Formula, Space group, Theory, Result
orthorhombic Zn₂RhSc₃, Cmmm, DFT (r2SCAN), mean Bader charge (Sc) 1.49 e; mean Bader charge (Rh) -2.00 e; mean Bader charge (Zn) -1.24 e
tetragonal IrFe₂Mn, P4/mmm, DFT (r2SCAN), mean Bader charge (Mn) 0.70 e; mean Bader charge (Fe) 0.30 e; mean Bader charge (Ir) -1.29 e